## rhombohedral InSbGeTe4 [R3m]
r2SCAN+rVV10 results
unit-cell parameter a: 4.257 angstrom
c lattice constant: 40.71 angstrom
density: 6.390 g/cm^3
mean nearest-neighbour distance: 2.948 angstrom
mean interlayer spacing ⟨d⟩: 13.57 angstrom
measured: InSbGeTe4 (trigonal): density = 6.4722 g/cm³ (X-ray density from lattice parameters)

## orthorhombic BaSrCdAs2 [Cmc21]
DFT-HSE06 results
unit-cell parameter a: 4.546 angstrom
unit-cell parameter b: 17.63 angstrom
c lattice constant: 7.652 angstrom
density: 5.278 g/cm^3
mean nearest-neighbour distance: 2.930 angstrom
minimum nearest-neighbour distance: 2.723 angstrom

## Mg2ZnS2Se [Cmc21]
DFT-HSE06 results
unit-cell parameter a: 12.03 angstrom
unit-cell parameter b: 6.986 angstrom
c lattice constant: 6.541 angstrom

## V5Si [Cmmm]
DFT-r2SCAN results
unit-cell parameter a: 4.079 angstrom
unit-cell parameter b: 12.29 angstrom
c lattice constant: 3.125 angstrom
density: 5.995 g/cm^3
mean nearest-neighbour distance: 2.539 angstrom
average distance from V to its 8 nearest neighbors: 2.571 angstrom

## ScTiIr [P31m], Mn substituting for Ti, 1 in 9
DFT-r2SCAN results
unit-cell parameter a: 6.566 angstrom
c lattice constant: 4.341 angstrom
average bond length at the dopant site (2 nearest neighbors): 2.586 angstrom
relative change in mean atomic volume: -0.480 %

## trigonal YCuIn [P31m]
DFT-r2SCAN results
remark: doubtful: the k-mesh, or the interpolation on it, may be too coarse
unit-cell parameter a: 7.502 angstrom
c lattice constant: 3.862 angstrom

## orthorhombic Sc2Ni5Cu5 [Pmmm], substitutional Ti impurity at the Sc site (Ti(Sc)) (next to 10 Cu and 8 Ni), 1 in 4
DFT-r2SCAN results
unit-cell parameter a: 3.935 angstrom
unit-cell parameter b: 4.769 angstrom
c lattice constant: 8.221 angstrom
average bond length at the dopant site (18 nearest neighbors): 2.960 angstrom
relative change in mean atomic volume: -1.108 %

## orthorhombic RuAl2 [Fddd], substitutional Pb impurity at the Al site (Pb(Al)), 1 in 32
DFT-r2SCAN results
unit-cell parameter a: 4.735 angstrom
unit-cell parameter b: 8.034 angstrom
c lattice constant: 8.823 angstrom
average bond length at the dopant site (10 nearest neighbors): 2.755 angstrom
relative change in mean atomic volume: 1.750 %

## orthorhombic TlCdZrF7 [Cmcm], substitutional Zn impurity at the Cd site (Zn(Cd)), 1 in 4
DFT-HSE06 results
unit-cell parameter a: 6.790 angstrom
unit-cell parameter b: 11.26 angstrom
c lattice constant: 8.433 angstrom
average bond length at the dopant site (7 nearest neighbors): 2.220 angstrom
relative change in mean atomic volume: -2.223 %

## chalcopyrite CdSiAs2, substitutional Ga impurity at the Cd site (Ga(Cd)), 25% Ga
DFT-r2SCAN results
unit-cell parameter a: 5.914 angstrom
c lattice constant: 10.83 angstrom
average bond length at the dopant site (4 nearest neighbors): 2.530 angstrom
relative change in mean atomic volume: -1.177 %

## rhombohedral Zr2WTi2C5 [R3m]
DFT-r2SCAN results
unit-cell parameter a: 3.173 angstrom
c lattice constant: 38.86 angstrom

## tetragonal Ag2HgI4 [P-42m], substitutional Cd impurity at the Hg site (Cd(Hg)), 25% Cd
DFT-HSE06 results
remark: doubtful
unit-cell parameter a: 6.592 angstrom
relative change in mean atomic volume: 0.043 %

## β-TaNO [P21/c], substitutional P impurity at the N site (P(N)), 1 in 16
DFT-HSE06 results
unit-cell parameter a: 5.003 angstrom
unit-cell parameter b: 5.061 angstrom
c lattice constant: 5.215 angstrom
average bond length at the dopant site (4 nearest neighbors): 2.365 angstrom
relative change in mean atomic volume: 2.293 %

## monoclinic Pb7S3SeTe3 [Cm], substitutional Li impurity at the Pb site (Li(Pb)) (site 4 of 7), 1 in 21
DFT-r2SCAN results
unit-cell parameter a: 7.546 angstrom
unit-cell parameter b: 4.405 angstrom
c lattice constant: 25.53 angstrom
average bond length at the dopant site (6 nearest neighbors): 3.080 angstrom
relative change in mean atomic volume: -0.679 %

## tetragonal RhNi2Zn3 [P4/mmm]
DFT-r2SCAN results
unit-cell parameter a: 2.923 angstrom
c lattice constant: 8.533 angstrom

## monoclinic BaCaAg2Zn2 [C2/m], substitutional Mg impurity at the Ca site (Mg(Ca)), 1 in 4
DFT-r2SCAN results
unit-cell parameter a: 8.142 angstrom
unit-cell parameter b: 4.697 angstrom
c lattice constant: 7.803 angstrom
average bond length at the dopant site (12 nearest neighbors): 3.022 angstrom
relative change in mean atomic volume: -2.059 %

## trigonal Co2AlSi2 [P-3m1], substitutional Mo impurity at the Co site (Mo(Co)), 5.56% Mo
DFT-r2SCAN results
unit-cell parameter a: 3.919 angstrom
c lattice constant: 4.618 angstrom
average bond length at the dopant site (11 nearest neighbors): 2.581 angstrom
relative change in mean atomic volume: 2.065 %

## tetragonal FeGa3 [P42/mnm], substitutional Hf impurity at the Fe site (Hf(Fe)), 1 in 8
DFT-r2SCAN results
unit-cell parameter a: 6.257 angstrom
c lattice constant: 6.703 angstrom
average bond length at the dopant site (9 nearest neighbors): 2.600 angstrom
relative change in mean atomic volume: 5.583 %

## tetragonal LaPdGaN [P4/nmm]
DFT-r2SCAN results
unit-cell parameter a: 3.931 angstrom
c lattice constant: 9.101 angstrom

## orthorhombic VCoAs [Pnma], substitutional Hf impurity at the vanadium site (Hf(V)), 1 in 8
DFT-PBEsol results
unit-cell parameter a: 5.980 angstrom
unit-cell parameter b: 3.678 angstrom
c lattice constant: 6.885 angstrom
average bond length at the dopant site (15 nearest neighbors): 2.834 angstrom
relative change in mean atomic volume: 2.218 %

## tetragonal Ta2Si [I4/mcm], substitutional Ag impurity at the Si site (Ag(Si)), 1 in 8
DFT-r2SCAN results
unit-cell parameter a: 6.212 angstrom
c lattice constant: 5.056 angstrom
average bond length at the dopant site (10 nearest neighbors): 2.673 angstrom
relative change in mean atomic volume: 1.575 %

## triclinic Pb6SSe4Te [P1]
DFT-PBEsol results
unit-cell parameter a: 4.333 angstrom
unit-cell parameter b: 8.673 angstrom
c lattice constant: 9.686 angstrom

## monoclinic Hf2S2SeTe [Pm], substitutional Y impurity at the Hf site (Y(Hf)) (next to 2 S, 2 Se and 2 Te), 1 in 8
r2SCAN+D3(BJ) results
unit-cell parameter a: 6.415 angstrom
unit-cell parameter b: 3.693 angstrom
c lattice constant: 6.563 angstrom
average bond length at the dopant site (6 nearest neighbors): 2.837 angstrom
relative change in mean atomic volume: 1.862 %

## rhombohedral Pt3NiSe8 [R-3m], substitutional Cl impurity at the Se site (Cl(Se)) (next to 3 Pt), 1 in 32
r2SCAN+D3(BJ) results
unit-cell parameter a: 7.277 angstrom
c lattice constant: 17.02 angstrom
average bond length at the dopant site (3 nearest neighbors): 2.531 angstrom
relative change in mean atomic volume: -0.209 %